With r²SCAN, we obtain for orthorhombic HfAl₂ (511) [Cmmm, #65] a work function φ of 4.09 eV.
Calculations on a neutral v_O center in orthorhombic LaVO₃ (under oxygen-rich conditions) with r²SCAN yield a formation energy E_f of 5.99 eV.
With r²SCAN, we obtain for Hf10CuC8S4 [P2/m] a volume per atom of 14.2 A^3/atom.
Calculations on face-centered cubic La with r²SCAN yield an average surface energy of the equilibrium crystal shape of 0.74 J/m², a flatness of the equilibrium crystal shape of 1, an equilibrium crystal shape (ECS) elongation of 1, a Wulff crystal sphericity of 0.96 and an energy of formation of a 5 nm nanocrystal of 0.224 eV atom⁻¹.
Calculations on monoclinic SrSnSe₂ [P2₁/c, #14] with HSE06 yield a calculated smallest direct band-gap energy Eg,dir of 1.47 eV and a bandgap calculated with spin–orbit coupling (SOC) of 1.38 eV.
With r²SCAN, we obtain for tetragonal WIr [P4/mmm, #123] a D_calc of 20.98 g/cm³, a formation energy ΔEcp relative to the most competing phases of 6 meV/atom, an E_coh per atom of 7.84 eV atom⁻¹ and a DOS(EF) of 0.40 per eV per atom.
Calculations on tetragonal Ba₂Sr₂In₂N [I4₁/amd, #141] with r2SCAN+rVV10 (remark: the magnetic order is undecided) yield a maximum on-site magnetic moment of 0.09 μ_B, a magnetisation μ0M of 0.04 T and an absolute spin polarisation at the Fermi level of 62 %.
With r²SCAN, we obtain for AgPt3O4 [Pm-3n] a D_calc of 13.17 g/cm³, a formation energy ΔEcp relative to the most competing phases of 51 meV/atom, an E_coh per atom of 4.36 eV atom⁻¹ and a DOS(EF) of 0.22 per eV per atom.
Calculations on the (100) surface of Ac2GaN3 [C2/c] with r²SCAN yield a surface energy per unit area of 1.16 J/m².
With r2SCAN, without spin-orbit coupling, over all directions, we obtain for CuMgBeAlS4 [P21] an effective mass of electrons of 0.38 m₀.
Calculations on rhombohedral Hf₇Al₂C₅ (01-12) [R-3m, #166] with r²SCAN yield a work function φ of 3.71 eV.
Calculations on La3Y2Al3O12 [Ia-3d] with HSE06 yield a calculated band gap of 4.99 eV.